Computed values

| Formula | Symmetry | Theory | Volume per atom [Å³/atom] |
|---|---|---|---|
| Ta2WMo6 | C2/m | r2SCAN meta-GGA | 16.1 |
| Y2Nb2CSi2 | C2/m | GGA-PBEsol | 18.2 |
| Pt5PbGe | P4/mmm | HSEsol | 16.3 |
| Nb3C2 | Cmcm | GGA-PBEsol | 12.3 |